Calculated properties

SiH3Cl* dissociation to SiH3* + Cl* on the Ni/Si termination of NiSi(111), Cl-precovered at 6.9 nm⁻² (A = 1.16 nm²) was studied in optB88-vdW//rev-vdW-DF2 (remark: the same calculation in rev-vdW-DF2 missed its lab check on clean surfaces' barriers; the layer rearranges into a higher form than its reference, and a lower one may exist; the surface itself rearranges; DFT didn't follow the whole path), where its reverse activation barrier from the separately adsorbed products equals 1.73 eV.
Within DFT-LDA, Mn at the grain boundary of a Σ3 (110) twist bicrystal of bcc Mo (replacing Mo, 1.19 solute atoms per nm²) (remark: the functionals differ on the solute's moment) is found to have a magnetic moment of the Mn solute of 1.96 Bohr magnetons.
Within PBEsol ΔSCF on HSE06 geometries, an N atom (bonded to 3 Ga at 1.87 to 1.98 Å and 1 Al at 1.94 Å; 3.3 Å from the defect's centre; 4.2 Å into the Al0.25Ga0.75N from the interface at the N face (000-1) of GaN) at an N vacancy (charge +3; 4.1 Å into the Al0.25Ga0.75N from the interface at the N face (000-1) of GaN) in a stack of coherent epitaxial film of Al0.25Ga0.75N on the (0001) surface of GaN (remark: atoms' shifts narrowly missed their lab check; one small model of the interface; the alloy is an ordered stand-in) is found to have a change in the same atom's N 1s binding energy on introducing the defect of 1.19 eV, a N 1s binding-energy shift excluding final-state screening, vs. the same atom with no defect of 1.33 eV and a N 1s chemical shift due to final-state effects, relative to the same atom in the defect-free system of -0.14 eV.
Within HSE06 on r2SCAN geometries, a Ga atom (bonded to 4 O; 3.40 Å from the defect) at an O vacancy with one H 2.8 Å away (charge -1; as H on metal; the missing O was bonded to 2 Ga and 1 Zn; the metals nearest to the vacant site are Ga at 1.5 Å, Zn at 1.9 Å, Ga at 2.1 Å, Zn at 3.3 Å and Ga at 3.4 Å) in amorphous oxide of Ga and Zn in the atomic ratio 1:1 (remark: such values missed their lab check; a learned potential made the glass; metals trap two of the electrons) is found to have a C_Q(⁷¹Ga) of -16.4 MHz.